| formula | symmetry | case | theory | elastic Debye temperature θ_D [K] |
|---|---|---|---|---|
| orthorhombic Sr2Ca2NiCo3 | Pmm2 | 1 + 1 superlattice | MACE-MPA-0 (machine-learned potential) | 254.0 |
| rhombohedral Sc4RuCuAgGa | R3m | 1 + 1 superlattice | SevenNet-0 (machine-learned potential) | 233.4 |
| Mo2NiPt | Pmm2 | 1 + 1 superlattice | EAM (force field) | 157.3 |
| Bi2VSbO8 | I-4 | 1 + 1 superlattice | SevenNet-l3i5 (machine-learned potential) | 251.7 |